Simulation summary

In1 La3 Pd2 Rh1 Sn2 (Amm2) by r²SCAN => EFG Vzz (In) 4.46 ×10²¹ V/m², EFG asymmetry parameter η at the In site 0.49, magnitude of the In quadrupole coupling constant 83.3 MHz, highest In NQR frequency 13.6 MHz, EFG Vzz (Sn) 10.1 ×10²¹ V/m², EFG asymmetry parameter η at the Sn site 0.99
Cl5 Na1 Pa1 (C2/c) by r2SCAN+rVV10 => EFG Vzz (Na) -0.54 ×10²¹ V/m², EFG asymmetry parameter η at the Na site 0.44, magnitude of the Na quadrupole coupling constant 1.36 MHz, highest Na NQR frequency 0.701 MHz